DFT results

According to r²SCAN, fluorine interstitial (F_i) in a-In-Ga-Zn-O with In:Ga:Zn = 4:1:1 (q = -1, In–F–In bridging fluoride, bond lengths 2.20 and 2.26 Å) (remark: a learned potential made the glass) has an ω_max of the defect (harmonic, host fixed) of 335 cm^-1 and a QTAIM charge of that F atom of -0.81 e.

At the r²SCAN level, F_{i} diffusion in tetragonal Al2 Cu1 in I4/mcm (rate-limiting transition state for 3D diffusion, F adjacent to 2 Al) (remark: rough, from a coarse k-mesh) shows an Ω_rel of 14.4 Å3.

According to HSE06 at r2SCAN's lattice, the H-Sn pair (H_{i}–Sn_{Hf}) in m-HfO2 (charge +1, C1 symmetry, local vibrational mode: the 2nd highest of 2, a bend or wag of H across its bond to O) has a mode frequency (harmonic) of 1013 cm^-1.

At the r²SCAN level, an O atom (neighbours Zn at 1.91 Å (which has 4 O), Zn at 2.06 Å (5 O), In at 2.15 Å (5 O), In at 2.35 Å (6 O); 1.79 Å from the defect) at an O vacancy (charge +2; the missing O was bonded to 1 In, 1 Ga and 1 Zn; nearest metals In at 2.1 Å, Ga at 2.3 Å, Zn at 2.4 Å, In at 3.0 Å and In at 3.4 Å) in amorphous-phase InGaZnO4 (remark: not checked against measurements; a learned potential made the glass; without the cell's charged background, about 0.2 eV higher per unit of positive charge; with the core hole its sign may differ) shows an O 1s binding energy shift without final-state effects, relative to the O average in the defect-free film of 0.47 eV and an initial-state O 1s core-level shift (CLS) from the same atom's binding energy in the pristine structure of 0.94 eV.

At the PBE0-D3(BJ)/SMD//B3LYP-D4 level, H2O(aq) + In(OH)2(NHIn(OH)2(H2O))(H2O)(aq) → In(OH)2(NH2)(H2O)(aq) + In(OH)3(H2O)(aq) (in pure water, 1 M undissociated molecules, continuum solvation only) (remark: checked against only a few measurements) shows a free-energy change ΔG from reactants to products at 25 °C of -0.3 kJ mol⁻¹.

According to r2SCAN on r2SCAN+rVV10 geometries, an O atom (in C5O5W; bonded to C, and to Ru of the surface; one of 2 alike) of reacted W(CO)6 (split into C5O5W (on Ru) and CO (on Ru)) on O-precovered Ru(0001) (0.25 ML, hcp sites, 2×2) (coverage 0.99 × 10¹⁴ cm⁻²) (remark: other products may be lower) has a ground-state q_Bader(O) of -1.12 e, a Bader charge on core-ionised O, counting the hole's positive charge of -0.74 e and a number of electrons gained by the adsorbate on core-hole formation from Bader analysis, which overestimates the charge transfer of 0.86.

At the PBE0-D3(BJ) on r2SCAN+rVV10 geometries level, one CO molecule in amorphous Si40C44H60 (SiC:H, [H] = 42 at.%) (remark: not checked against measurements; the glass is a bond-switching model; for the intact gas, which may also react with the glass) shows an insertion energy at the most favorable site (from the gas phase, negative when bound, median across 5 cells) of -0.09 eV.

At the ωB97M-V//ωB97X-D3(BJ) level, electron-impact ion-pair formation from gas-phase Si3Cl8 giving rearranged SiCl3SiCl2SiCl2⁺ and Cl⁻ (parent molecule: octachlorotrisilane) (remark: not checked against measurements) shows a thermochemical onset at 0 K of 7.88 eV.

At the optB88-vdW//rev-vdW-DF2 level, Al(CH3CH(CH2)CH3)* + H* → Al* + CH3CH(CH3)CH3* on Al/Co-terminated CoAl(110) (remark: the same calculation in rev-vdW-DF2 missed its lab check) shows an activation energy relative to the separately adsorbed reactants of 1.92 eV.

According to PBEsol, rutile TiO2 codoped with 2 In_Ti and 1 W_Ti per 8 f.u. (clamped single-domain crystal at 0 K, lowest-energy atomic arrangement found, optimized at zero stress, space group Imm2, referred to ideal rutile axes a ≤ b) (remark: the same calculation in r2SCAN+rVV10 missed its lab check; the cell is polar, so this may be a frozen ferroelectric's response; undoped rutile TiO2 comes out much too soft) has a secant permittivity along b between ±1 MV/cm of 98.2, an electric-field-induced polarisation at 1 MV/cm along the stiffer of +b and −b of 8.56 μC/cm², an energy-storage density W at E = 1 MV/cm (E ∥ b, stiffer polarity) of 3.24 J/cm³, an induced polarisation along the b axis at 1 MV/cm (softer polarity) of 8.64 μC/cm² and a dielectric energy density at 1 MV/cm applied in the more easily polarised sense of the b axis of 3.29 J/cm³.

At the PBEsol level, Be-substituted m-phase HfO2 (P21/c) with a Be cation fraction of 9.38% and a compensating O-vacancy fraction of 4.69% (relaxed lattice parameters and positions (zero stress), one Hf29Be3O61 SQS, no configurational averaging) (remark: not checked against measurements) shows a mean high-frequency relative permittivity of 4.68.

According to HSE06-D3(BJ)//r2SCAN+rVV10, the reaction Al(CH3)2* + F* + CH4(g) → Al(CH3)3* + HF(g) at the added Al atom (originally bonded to 5 F) on α-AlF3(01-12) carrying one AlF3 adspecies (1.92 nm² supercell) (remark: not checked against measurements; a state may be metastable) has a reaction energy of the ligand's uptake of 2.85 eV.

According to harmonic transition-state theory on RPBE//rev-vdW-DF2, the reaction H2* → 2 H* on Al/Ni-terminated NiAl(110) precovered with 12.8 Al per nm² (supercell area of 0.94 nm²) has a log10(k_f/s⁻¹) at 200 °C of -0.4, a log10(k_f/s⁻¹) at 300 °C of 1.3, a log10(k_f/s⁻¹) at 400 °C of 2.5, a log10(k_rev/s⁻¹) at 300 °C, per site at unit coverages of 4.7 and a log10 of the fraction of gas-phase collisions with the surface that lead to reaction at 300 °C of -10.7.

At the LAK on r2SCAN geometries level, germanium (space group Fd-3m) substitutionally doped with boron to 8.1×10²⁰ atoms/cm³ (1.85 atomic percent) (periodic dopants in charge state q = 0, undoped lattice parameters from r2SCAN, w/o SOC, CB edge taken as E_c(L)) (remark: the same calculation in HSE06 missed its lab check) shows a calculated ΔE_g (undoped host, same hole density, jellium background) of 0.004 eV, a blue shift of the absorption edge of the undoped host at the same hole concentration in jellium of 0.663 eV, a m*_opt (undoped host + jellium, same hole concentration) of 0.304 m_e and a ħω_p (unscreened, undoped host with jellium background, equal hole density) of 1.92 eV.

At the B2GP-PLYP-D3(BJ)//ωB97X-D3(BJ) level, the gas-phase dissociative ionization e⁻ + Ge(OH)(acac) → Ge(acac) + OH⁺ + 2 e⁻ (acac: acetylacetonato) (remark: not checked against measurements) shows a thermochemical onset at 0 K of 17.39 eV.

At the PBEsol level, O atoms dispersed at random in the lattice interstices of hexagonal Si2 Ta1 in P6_222 (N_defects/N_sites = 5.8/100) (remark: the interstitials may not be on their most stable site) shows a N(E_F) of 0.33 states/(eV atom).

According to HSE06 ΔSCF on r2SCAN geometries, a Zn atom (with a share of the trapped electrons; neighbours O at 1.96, 2.00 and 2.04 Å; nearest metal Ga at 2.46 Å; 1.52 Å from the defect) at an O vacancy (charge 0; the missing O was bonded to 1 In, 1 Ga and 2 Zn; nearest metals Ga at 1.5 Å, Zn at 1.5 Å, Zn at 2.3 Å, In at 2.7 Å and Ga at 3.4 Å) in amorphous In-Ga-Zn oxide (In:Ga:Zn = 1:3:2) (remark: not checked against measurements; a learned potential made the glass) has a Zn 2p chemical shift in binding energy, referenced to the average of all Zn sites in the defect-free film of -0.14 eV.

At the ωB97M-V//ωB97X-D3(BJ) level, gaseous Pt(CO)(NH3) (name: ammine(carbonyl)platinum) (remark: not checked against measurements) shows an AEA of 0.26 eV.

At the HSE06 on r2SCAN geometries level, a Zn atom (bonded to 5 O at 1.96 to 2.18 Å) in amorphous multicomponent oxide with In, Ga and Zn cations in a mole ratio of 1:1:4 (defect-free, melt-quenched sample 4) (remark: such values missed their lab check; a learned potential made the glass) shows an electric quadrupole interaction constant C_Q(⁶⁷Zn) of -18.8 MHz.

According to harmonic transition-state theory on RPBE//rev-vdW-DF2, the reaction W((CH3)3CN)2(N(CH3)2)2* → W((CH3)3CN)(N(CH3)2)2* + (CH3)3CN* on Si-terminated tetragonal WSi2(112) has a log10(k_f/s⁻¹) at 200 °C of -11.4, a log10(k_f/s⁻¹) at 300 °C of -7.4, a log10(k_f/s⁻¹) at 400 °C of -4.5, a log10(k_rev/s⁻¹) at 300 °C, per site at unit coverages of -17.1 and a log10 of the fraction of gas-phase collisions with the surface that lead to reaction at 300 °C of -31.1.

According to HSE06, a Mo vacancy defect in 2H-MoS2 (M_tot = 0 μ_B at q = 0, M_tot = 1 μ_B at q = -1) (remark: the spin is unsure; may be a broken-symmetry spin state) has an acceptor ionization energy (0/1-) of 0.16 eV and an acceptor level (0/1-) below E_c of 1.17 eV.

At the optB88-vdW//rev-vdW-DF2 level, the reaction CH2NH2* → CHNH2* + H* on Si-terminated CoSi2(111) (remark: the same calculation in rev-vdW-DF2 missed its lab check) shows an activation energy from the adsorbed reactant of 0.54 eV.

At the ωB97M-V//ωB97X-D3(BJ) level, RhCl(PF3)2 + CH3OH → Rh(CH3O)(PF3)2 + HCl (gas-phase protonolysis) (remark: this method missed its lab check on transition metals' reaction enthalpies) shows a Δ_rH(298 K) of 63.0 kJ mol⁻¹, a reaction Gibbs free energy (T = 100 °C, p = 1 bar) of 74.8 kJ mol⁻¹, a reaction Gibbs free energy (T = 200 °C, p = 1 bar) of 77.8 kJ mol⁻¹, a reaction Gibbs free energy (T = 300 °C, p = 1 bar) of 80.5 kJ mol⁻¹ and a reaction Gibbs free energy (T = 400 °C, p = 1 bar) of 83.2 kJ mol⁻¹.

According to PBEsol ΔSCF on r2SCAN+rVV10 geometries, a Cl atom (bonded to 3 Ir of the surface; one of 2 alike) of the adsorbed product of the step TiCl3* → TiCl2* + Cl* (earlier: TiCl4 dissociates at its bond to Cl) on pristine Ir(111) (coverage 0.98 × 10¹⁴ cm⁻²) (remark: its lab check passed, but had no case like this; the product may have lower forms) has a Cl 2p3/2 core-level binding energy relative to E_F (calibrated against one experimental peak) of 198.84 eV.